Calculated properties

Compound	Symmetry	Case	Theory	E_b of one added Co atom [eV]	Relaxation volume of one Co interstitial [Å³]	Δμ_tot of the cell upon incorporation of a single Co atom [μB]
Ni5B2	C2/c	interstitial Co	r²SCAN	-2.85	13.5	3.42